First-principles data

Formula; Space group; System; Method; Result
Mg2Sb2O7; Fd-3m; -; HSE06; calculated lowest direct bandgap 3.19 eV
orthorhombic gallium monoxide; Pbca; spin-restricted; r2SCAN; calculated lowest direct bandgap 2.38 eV
cubic In₃MoO₆; Ia3̄; -; HSE06; calculated lowest direct bandgap 1.16 eV
orthorhombic Lu₂RuO₅; P2₁2₁2₁; -; r2SCAN; calculated lowest direct bandgap 0.72 eV
monoclinic MgCrP₄O₁₂; C2/c; -; r2SCAN+U; calculated lowest direct bandgap 1.75 eV
Al2Ti2O7; P1; -; r2SCAN; calculated lowest direct bandgap 3.48 eV
monoclinic Al₂Ge₂O₇; C2/c; -; HSE06; calculated lowest direct bandgap 5.62 eV
triclinic MnRuO₃(SO₄); P1̄; -; r2SCAN+U+rVV10; calculated lowest direct bandgap 0.48 eV
orthorhombic TaNSe; Pmmn; -; B3LYP; "calculated lowest direct bandgap 1.18 eV; calculated SOC-corrected band gap 1.20 eV; calculated density 4.86 g/cm^3; formation energy with respect to competing phases -34 meV atom⁻¹"
rhombohedral CsK₃CdAsP; R3m; -; HSE06; "calculated lowest direct bandgap 1.39 eV; calculated SOC-corrected band gap 1.25 eV"
Ca2AlVO6; P21/c; -; HSE06; calculated lowest direct bandgap 3.03 eV
orthorhombic Y₂Cu₂O₅; Pna2₁; -; r2SCAN+U; calculated lowest direct bandgap 2.07 eV